[r2SCAN on r2SCAN+rVV10 geometries] amorphous HfO2 with 6.7 OH per nm², surface O atom (bonded to Hf, and to Hf of the adsorbate; 0.3 Å below the adsorbate-free surface's top heavy atom) beside the adsorbed product of the step O-H* + O-Hf(NMe2)3* → (O)2Hf(NMe2)2* + HNMe2 (earlier: Hf(NMe2)4 binds at O-H and loses NMe2 as HNMe2), coverage 0.84 per nm² (remark: one small patch, and a learned potential made the glass; the product may have lower forms): Bader charge of O (ground state) = -1.22 e, Bader charge of O (with the core hole, counting its charge) = -0.72 e